First-principles data

We ran rev-vdW-DF2//r2SCAN+rVV10 on the reaction O-H* + MoCl5 → O-MoCl4* + HCl at a full inhibitor layer of trimethoxy(propyl)silane (bound by Si(nPr)(OMe)3 + H* → SiC5H13O2* + CH4O; 2.3 per nm²) on hydroxylated monoclinic ZrO2(-111) with 4.5 bridging OH nm⁻² (surface cell area 1.33 nm²) (remark: not checked against measurements; a product has no bond to the surface, and might desorb; a surface atom is drawn up, over an unknown barrier; other bonds change too) and found that its reaction energy (from the separated reactants to the adsorbed products) is -0.50 eV and its reaction energy (from the separated reactants to the separated products) is 0.10 eV.
We ran PBE0-D3(BJ)//ωB97X-D3(BJ) on gaseous Mo(NtBu)F⁻ (triplet, anion of: (tert-butylimido)fluoromolybdenum) (remark: the singlet is spin-contaminated, so the true gap is probably about twice this) and found that its electronic energy of the singlet relative to the triplet is 0.30 eV.
When the Cr_Hf defect in monoclinic hafnia (charge +2, spin 1, about C1 symmetry, nucleus: O with 3 Hf at 2.17 to 2.41 Å and 1 Cr at 2.18 Å, 2.18 Å from the atom with the most spin) is calculated with HSE (remark: a lower, rearranged state exists), the isotropic ¹⁷O hyperfine coupling a is -3.70 MHz, the axial ¹⁷O hyperfine coupling b (A∥ = a + 2b) is -4.58 MHz, the quadrupole coupling eQVzz/h of ¹⁷O is -2.44 MHz, the field-gradient asymmetry η is 0.68, the net spin on the atom (in its Voronoi cell) is 0.044 electrons and the net s spin on the atom (in its PAW sphere) is 0.001 electrons.
We ran r²SCAN on an O atom (bonded to 1 In, 1 Ga and 2 Zn; 3.86 Å from the defect) at interstitial H (charge -1; as a hydroxyl; nearest metals Zn at 2.4 Å, Zn at 2.5 Å, Zn at 2.6 Å, In at 3.3 Å and Ga at 3.4 Å) in amorphous InGaZnO4 of low density (5.53 g/cm³) (remark: such values missed their lab check; a learned potential made the glass; it may ionize in a larger cell; metals trap two of the electrons, and in HSE06 such forms are almost never as stable as charge +1; includes a lasting rearrangement of the glass) and found that its quadrupole coupling C_Q of ¹⁷O is -0.87 MHz and its field-gradient asymmetry η is 0.82.
When Sr in place of Zr at the 180° domain wall on (010) in polar orthorhombic (Pca21) ZrO2 (with the tetragonal pattern reversed and the polar layers in register, which is locally Pbca, charge -2, defect at (0, 0, 0) of the non-polar parent's cell, one defect per 54 Å² of wall) is calculated with r2SCAN+rVV10 (remark: not checked against measurements; uncorrected for its images' field, which can attract the wall), the binding energy to the wall (positive if they attract) is 0.107 eV and the size of its energy difference between the two domains is 0.000 eV.
We ran r2SCAN + a Boltzmann size-effect model on θ-tantalum nitride [P-6m2] ((11-20)-oriented single crystal, current in the (11-20) plane at 90° to [0001], completely diffuse boundary scattering at the surfaces) (remark: not checked against measurements; its bulk resistivity comes from a calculation that missed its lab check) and found that its thin-film resistivity at 295 K (5 nm thick) is 190 μΩ cm, its thin-film resistivity at 295 K (10 nm thick) is 120 μΩ cm and its thin-film resistivity at 295 K (20 nm thick) is 79.8 μΩ cm.
We ran r²SCAN on a Zn atom (bonded to 4 O; 1.97 Å from the defect) at an O vacancy (charge +2; the missing O was bonded to 2 In and 2 Zn; nearest metals Zn at 2.0 Å, In at 2.4 Å, In at 2.4 Å, Zn at 3.0 Å and Ga at 3.4 Å) in amorphous InGaZnO_x (In/Ga/Zn molar ratio 1/1/2) (remark: such values missed their lab check; a learned potential made the glass; includes a lasting rearrangement of the glass) and found that its quadrupole coupling C_Q of ⁶⁷Zn is 16.8 MHz and its field-gradient asymmetry η is 0.30.
When t-Hf0.5Zr0.5O2 (space group P42/nmc) with 12.5% V on the cation sublattice and 3.12% compensating cation vacancies per cation site (fully relaxed, single Zr14Hf13V4O64 SQS) is calculated with r²SCAN (remark: not checked against measurements; the tetragonal cell is distorted, and is tetragonal only on average), the shortest edge of the pseudocubic cell is 5.057 Å, the middle edge of the pseudocubic cell is 5.065 Å and the longest edge of the pseudocubic cell is 5.273 Å.
When a Zn atom (bonded to 5 O at 1.97 to 2.48 Å) in amorphous InGaZnO_x (In/Ga/Zn molar ratio 2/1/3) (pristine structure from quench run 2) is calculated with LAK on r2SCAN geometries (remark: such values missed their lab check; a learned potential made the glass), the quadrupole coupling C_Q of ⁶⁷Zn is 16.6 MHz.
We ran transition-state theory on rev-vdW-DF2//r2SCAN+rVV10 (no better than guessing on published processes) on the initial uptake of tricarbonyl(trimethylenemethane)ruthenium with no inhibitor on Ru(0001) (clean) vs. a-Ta2O5 (4.7 OH nm⁻²) (precursor supplied at 10 Pa) (remark: this method missed its lab check on sticking probabilities; first steps on ideal surfaces, not a film's selectivity; one patch of a glass that a learned potential made; the limits are for a further step that takes 1 s or no time; the slab has a lower form; this approach missed its lab check on selectivity; uptake on Ru(0001) may be too high; uptake on Ta2O5 may be too low) and found that its lower limit of log10 of the uptake rate on Ru(0001) over that on Ta2O5 (150 °C) is 8.4, its lower limit of log10 of the uptake rate on Ru(0001) over that on Ta2O5 (250 °C) is 7.7, its lower limit of log10 of the uptake rate on Ru(0001) over that on Ta2O5 (350 °C) is 7.2, its upper limit of log10 of the uptake rate on Ru(0001) over that on Ta2O5 (150 °C) is 11.5, its upper limit of log10 of the uptake rate on Ru(0001) over that on Ta2O5 (250 °C) is 12.8 and its upper limit of log10 of the uptake rate on Ru(0001) over that on Ta2O5 (350 °C) is 12.6.
We ran r2SCAN-D4/SMD//B3LYP-D4 with no outer waters on the binding of HPO4²⁻ to [Bi(H2O)8]³⁺ in water to give [Bi(H2PO4)(OH)(H2O)4]⁺ and 3 H2O (ligand, in any protonation state: phosphate) (remark: the same calculation in ωB97M-V/SMD missed its lab check; the method's mean absolute error on like measurements is 8.8 log units) and found that its log10 of the binding constant at 25 °C is 22.2.
We ran LAK on r2SCAN geometries on an H atom (neighbours Zn at 1.71 Å (which has 4 O), Ga at 1.76 Å (5 O); nearest O at 2.55 and 2.60 Å) at interstitial H (charge -1; as H on metal; nearest metals Zn at 1.7 Å, Ga at 1.8 Å, In at 2.6 Å, Ga at 3.2 Å and Zn at 3.2 Å) in amorphous InGaZnO_x (In/Ga/Zn molar ratio 3/1/2) (remark: such values missed their lab check, which had only other elements; a learned potential made the glass; usually not the lowest form at this charge) and found that its quadrupole coupling C_Q of ²H is -0.041 MHz and its field-gradient asymmetry η is 0.78.
We ran r2SCAN+rVV10 on Hf(NMe2)4 adsorbed on a free monolayer of h-BN (molecular adsorption, coverage 0.74 nm⁻²) and found that its deformation energy of the surface is 0.01 eV, its deformation energy of the adsorbate is 0.17 eV, its interaction energy of the deformed adsorbate and surface is -0.82 eV and its nonlocal dispersion term of the adsorption energy is -0.57 eV.
When gaseous NHCl2 (name: dichloroamine) is calculated with r2SCAN-D4//ωB97X-D3(BJ) (remark: not checked against measurements), the adiabatic ionization energy is 9.31 eV, the adiabatic electron affinity (the anion is in loosely held pieces) is 2.46 eV and the anion vertical detachment energy (the anion is in loosely held pieces) is 4.02 eV.
When a single W-for-Ni substitution (site depth 0.7 Å) in Ni-terminated δ-Ni2Si(100) (axes chosen so that b < a < c) is calculated with rev-vdW-DF2 (remark: this method missed its lab check on pure metals; the clean slab may be magnetic), the substitution energy (W taken from solid W, Ni returned to ferromagnetic solid Ni) is 2.28 eV.
We ran B2GP-PLYP-D3(BJ)//ωB97X-D3(BJ) on the gas-phase electron–ZnH(SH) collision process yielding the Zn(SH)⁺ fragment ion, a neutral H atom and 2 free electrons (remark: not checked against measurements) and found that its thermochemical threshold energy at 0 K is 11.36 eV.
When a free pair of neutral calcium and niobium atoms (lowest electronic state found, head-on collision, vs. center-of-mass energy) is calculated with scalar-relativistic r2SCAN (remark: not checked against measurements), the distance of closest approach (at 1000 eV) is 0.567 Å and the distance of closest approach (at 3000 eV) is 0.3884 Å.
When Zn on Si's site in diamond cubic Si [Fd-3m] (charge -2, no free-carrier scattering, 1e20 defects/cm³) is calculated with r2SCAN + T-matrix and Boltzmann transport (remark: this method missed its lab check on dopants that give free carriers), the reduction of the lattice thermal conductivity at 300 K is 46 % and the added thermal resistivity at 300 K is 5.1 m K/kW.
We ran scalar-relativistic r2SCAN on a free pair of neutral iron and ruthenium atoms (lowest electronic state found, positive when Ru carries the partial positive charge) and found that its dipole moment (0.25 Å apart) is -0.73 D, its dipole moment (0.3 Å apart) is -0.52 D, its dipole moment (0.35 Å apart) is -0.62 D, its dipole moment (0.4 Å apart) is 0.87 D, its dipole moment (0.45 Å apart) is 1.16 D and its dipole moment (0.5 Å apart) is 1.36 D.
We ran binary-encounter-Bethe (BEB) theory on Hartree-Fock orbitals with an ωB97M-V threshold on gaseous GaHMe (name: hydrido(methyl)gallium) (remark: not checked against measurements) and found that its electron-impact ionization rate coefficient (Maxwellian electrons, kT = 2 eV) is 5.2e-16 m³/s, its electron-impact ionization rate coefficient (Maxwellian electrons, kT = 3 eV) is 2.8e-15 m³/s, its electron-impact ionization rate coefficient (Maxwellian electrons, kT = 5 eV) is 1.3e-14 m³/s and its electron-impact ionization rate coefficient (Maxwellian electrons, kT = 10 eV) is 5.7e-14 m³/s.
When an O atom (neighbours Ga at 1.82 Å (which has 4 O), Zn at 1.87 Å (4 O), Ga at 1.88 Å (3 O); 3.06 Å from the defect) at an O vacancy (charge 0; the missing O was bonded to 3 Ga; nearest metals Ga at 1.4 Å, Ga at 1.7 Å, Ga at 1.9 Å, Zn at 3.5 Å and Zn at 3.5 Å) in amorphous In-Ga-Zn oxide (In:Ga:Zn = 1:3:2) (1 eV broadening, energy scale calibrated to ZnO's measured peak) is calculated with LAK with a full core hole on r2SCAN geometries (remark: not checked against measurements; a learned potential made the glass), the peak cross-section of the O K-edge absorption (1st of 2 peaks) is 1.06 Mb and the peak cross-section of the O K-edge absorption (2nd of 2 peaks) is 1.06 Mb.
We ran rev-vdW-DF2//PBE0-D3(BJ) on the gas-phase reaction Ti(N(CH3)2)4 → Ti(N(CH3)2)3 + N(CH3)2 (remark: not checked against measurements) and found that its reaction enthalpy at 298 K is 339.3 kJ/mol.
When the reaction Zr(NMe2)4 → C8H23N4Zr* + H* (by C-H scission; Zr(NMe2)4 = tetrakis(dimethylamido)zirconium) at a full inhibitor layer of acetic acid (bound by AcOH → C2H3O2* + ½ H2; 6.7 per nm²) on Cu (111), bare (supercell area 1.48 nm², p_gas = 10 Pa) is calculated with transition-state theory on r2SCAN+rVV10 (remark: not checked against measurements; an unconfirmed saddle; the inhibitors move aside, over an unknown barrier; with estimated vibrations), the Arrhenius activation energy of the reaction from the adsorbed state (250 °C) is 0.85 eV, the log10 of the prefactor of the reaction from the adsorbed state in s⁻¹ (250 °C) is 10.7, the log10 of the rate constant of the reaction from the adsorbed state in s⁻¹ (250 °C) is 2.5, the log10 of the reverse rate constant in s⁻¹ (250 °C) is 6.7 and the log10 of the reaction probability per collision (250 °C) is -11.9.
We ran r²SCAN on H_i defect in amorphous In-Sn-Zn oxide, cation ratio In:Sn:Zn = 1:1:1 (+1 charge state, hydroxyl O coordinated to Sn (2.20 Å), Zn (2.21 Å) and In (2.29 Å), H 1.81 Å from its second-nearest O) (remark: a learned potential made the glass; this method's wavenumbers just missed their lab check) and found that its harmonic O-H stretch wavenumber is 3321 cm-1, its O-H bond length is 0.986 Å and its Bader charge of H is 0.60 e.
When an ordered monolayer of the carboxylic acid C19H38O2 (R-COOH → RCOO* + H*, R = octadecyl, H* on a surface anion) on bare anatase TiO2(101) (5.17 molecules per nm², 2 per cell) is calculated with BEEF-vdW on rev-vdW-DF2 geometries (remark: not checked against measurements), the reaction energy per molecule (from the uncoated surface and the gas, negative if favourable) is -2.01 eV.
We ran RPBE//rev-vdW-DF2 on the elementary step CCHCH(O)CC* + * → CCCHO* + CHC* on Ru(10-15) and found that its activation barrier from the adsorbed reactant is 0.80 eV.
We ran transition-state theory on ωB97M-V//r2SCAN+rVV10 on the reaction [C2F3O2]* + MoO2Cl2 → Cl* + [C2F3O2]MoO2Cl* at a full inhibitor layer of CF3COOH (bound by CF3COOH + OH* → C2O2F3* + H2O; 3.6 per nm²) on amorphous Al2O3 with 7.2 OH per nm² (1.11 nm² cell, gas at 10 Pa) (remark: not checked against measurements; one patch of a glass that a learned potential made; the slab has a lower form; with estimated vibrations) and found that its log10 of the rate constant of the reaction from the adsorbed state in s⁻¹ (400 °C) is 2.6.
When gaseous MoCl2Br3⁺ (singlet, cation of: tribromodichloromolybdenum) is calculated with ωB97X-D3(BJ) (remark: a ground state's spin is unsure), the Hirshfeld charge on the Mo atom is 0.69 e, the Hirshfeld charge on each Cl atom is 0.00 e, the least positive Hirshfeld charge on one Br atom is 0.07 e and the most positive Hirshfeld charge on one Br atom is 0.18 e.
When one H2O molecule in SiO2 in a low-density amorphous state is calculated with r2SCAN on r2SCAN+rVV10 geometries (remark: not checked against measurements; the glass is a bond-switching model; in some cells what the saddle joins is unconfirmed, or a lower path may be missing, or the top is approximate, as no saddle converged, or one of the path's saddles is unconfirmed, so the barrier may be too low), the barrier to permeation (highest point of the easiest path through the glass, relative to the free gas, median over 5 cells) is -0.16 eV and the barrier to diffusion (highest point of the easiest path through the glass, relative to the lowest site, median over 5 cells) is 0.22 eV.
We ran PBE0-D3(BJ) on r2SCAN+rVV10 geometries on the reaction Si-N + HCl → Si-Cl + H-N of one molecule with one Si-N bond in a-SiCN:H with 39 at.% H (modeled as Si36N22C28H54) (at one reaction site screened for a low transition-state energy, with a 1.77 Å bond, first shell of attacked Si: 2 N and 2 C, of leaving N: 1 H and 2 Si at 116° and 118° from that bond) (remark: the glass is a bond-switching model; the molecule falls apart with no barrier; the attacked bond doesn't fully break) and found that its computed gap of the cell at Γ (in the product) is 5.56 eV.
When the reaction Mo(Cp)* → Mo* + (Cp)* on Si-terminated tetragonal MoSi2(112) is calculated with rev-vdW-DF2 (remark: a much lower path may exist), the Mo-C distance in the transition state (breaking bond) is 2.73 Å, the magnitude of the transition state's imaginary frequency (rigid slab) is 99 cm-1, the net Bader charge on the adsorbate in the transition state is -0.21 e and the zero-point correction to the forward barrier is -0.09 eV.
When the aqueous equilibrium [Bi(NH3)2(H2O)6]³⁺ ⇌ [Bi(NH3)2(OH)(H2O)3]²⁺ + 2 H2O + H⁺ is calculated with ωB97M-V/SMD//B3LYP-D4 with 12 explicit outer waters (remark: this method missed its lab check; the method's mean absolute error on like measurements is 1.6 log units), the pKa at 25 °C is 3.0 and the standard Gibbs energy of reaction at 25 °C is 16.8 kJ/mol.